First-principles data

TaNb2C3 (Immm), Pb substituting for Ta, under +2% of biaxial strain in the (001) plane ({110} on the underlying cubic axes), 1 in 5 by r2SCAN -> density of electronic states g(E) within roughly 0.4 eV on either side of the Fermi level 0.298 states/eV per atom
Hf2CO (R-3m), Vac(Hf)[0], 28-atom simulation cell by PBE -> density of electronic states g(E) within roughly 0.4 eV on either side of the Fermi level 0.243 states/eV per atom